{"compound": "amorphous Hf41Si11N48", "system": "without spin, neighbours within 0.45 Å of the summed covalent radii", "method": "r2SCAN", "remark": "a learned potential made the glass", "average Hf-Hf distance [Å]": 3.41, "average first-shell Hf-N distance [Å]": 2.21, "average first-shell Hf-Si distance [Å]": 2.90, "average first-shell N-Si distance [Å]": 1.78, "average Si-Si distance [Å]": 2.43}